Computed values

1. 4H-SiC [P63mc], interstitial Au, net spin 0 μB at charge +1 and 1 μB at charge 0, in a metastable form at charge +1: r2SCAN (remark: one charge is never the lowest (negative U); from an extrapolated curve; such barriers missed their lab check, and real ones can be far lower) classical electron capture barrier at charge +1 from the configuration coordinate diagram 0.08 eV